Calculations on Ba5Zn6 [P-6m2] with HSEsol+SOC yield a theoretical band gap of 0.00 eV. Calculations on the (100) In1 Pt1 Rh1 Sc1 surface [I-4m2] (film thickness 12.8 Å) with HSE12s yield a work function of 3.97 eV. Calculations on the neutral v<sub>Sr</sub> defect in Al1 Ba1 Sr1 Zn1 [R3m] (28 atoms/cell) with r²SCAN yield a mean outward shift of the defect site's first shell of neighbours of 0.022 Å and a largest shift of a host atom of 0.082 Å. With GGA-PBEsol, we obtain for the (100) facet of AgAlTe<sub>2</sub> (silver aluminium telluride) [Pmn2<sub>1</sub>] (film thickness 8.8 Å) an ionization energy of 5.39 eV. Calculations on the neutral v<sub>In</sub> defect in In1 K2 Na1 Sb2 [Cmce] (24-atom supercell, elemental reference states) with r²SCAN yield a defect formation energy of 2.86 eV. With GGA-PBEsol, we obtain for the neutral v<sub>F</sub> defect (site 1 of 3) in Cr1 F6 Ga1 In1 [C2] (27 atoms/cell) a theoretical gap between filled and empty levels of 0.336 eV. With r²SCAN, we obtain for a neutral P vacancy (site 1 of 3) in In2PSb [Pm] (24-atom cell, from the pure elements) a defect formation energy of 2.24 eV. With sX-LDA, we obtain for Ba3IrO6 [C2/m] a theoretical band gap of 1.36 eV. Calculations on the neutral La<sub>i</sub> defect in As4 La1 Y3 [Cmmm] (32-atom supercell, elemental reference states) with N12 (remark: doubtful: it includes the strain energy of another functional's geometry) yield a defect formation energy of 2.04 eV. With GAM, we obtain for Ag3 Au1 Cu16 Hf4 [P-43m] a density of states within about 0.4 eV of the Fermi level of 0.416 states/eV per atom. Calculations on the neutral v<sub>S</sub> defect (5-fold site) in Cs1 Li1 Mg1 S2 [C2/m] (30-atom supercell, elemental reference states) with vdW-DF2 (remark: doubtful: it includes the strain energy of another functional's geometry) yield a defect formation energy of 4.81 eV. With HSE12, we obtain for Cu2 Ge2 U1 [I4/mmm] a net moment of 0.56 μB/atom. When it is measured, the saturation moment per atom is 0.176 μB. Calculations on Au1 Sb1 Sn4 [C2/c] with HSE06 yield a theoretical band gap of 0.00 eV. Calculations on the Si<sub>Sn</sub> defect (site 2 of 2) in F3 Sn1 [Fm-3m] (1 out of 8) with r²SCAN yield a theoretical widest gap near the Fermi level of 2.441 eV and a theoretical gap between filled and empty levels of 2.441 eV. Calculations on PtB (platinum monoboride) [R-3m] with r²SCAN yield a lattice constant a of 3.076 Å and a lattice constant c of 17.02 Å. Calculations on Se substituting for P in CuPS [Pnma] (1 in 8) with MS1 yield a density of states within about 0.4 eV of the Fermi level of 0.142 states/eV per atom. With r²SCAN, we obtain for the Ti<sub>Hf</sub> defect in Cu1 Hf1 Sn1 [P4/nmm] (1 out of 8) a density of states within about 0.4 eV of the Fermi level of 0.421 states/eV per atom. With HSE06, we obtain for Ba5 Ga1 Mg4 [P4/mmm] (remark: doubtful: it includes the strain energy of another functional's geometry) an energy of formation of -0.12 eV/atom. Calculations on the (100) La1 Se1 Sn1 surface [I4/mmm] (film thickness 6.3 Å) with r2SCAN+SOC (remark: doubtful: it includes the strain energy of another functional's geometry) yield a surface energy of 0.88 J/m2. With SOGGA11, we obtain for WGe<sub>2</sub> (tungsten digermanide) [I4/mmm] a density of states within about 0.4 eV of the Fermi level of 0.264 states/eV per atom. Calculations on the In<sub>Sn</sub> defect in Pt1 S2 Se2 Sn1 [C2] (1 out of 4) with r²SCAN yield a lattice constant a of 8.455 Å, a lattice constant b of 8.333 Å, a lattice constant c of 5.028 Å, a mean distance from the doped site to its 6 nearest neighbours of 2.917 Å and a change in volume per atom of -2.973 %. With r2SCAN+D3(BJ)-ATM, we obtain for a sheet of HfPt2S6 [R-3] (2 layers) an electron affinity of 4.76 eV. With HSE03, we obtain for the (110) surface of Sc3Hf4Zr4 [Immm] (7.7 Å film) (remark: doubtful: it includes the strain energy of another functional's geometry) a surface energy of 1.62 J/m2. Calculations on the (11-20) Ag1 Sc1 Sn1 surface [P-6m2] (film thickness 9.3 Å) with r²SCAN yield a mean distance to the nearest neighbour of 2.870 Å, a distance between the film's outermost nuclei of 7.372 Å and a shortest distance between two atoms of 2.691 Å.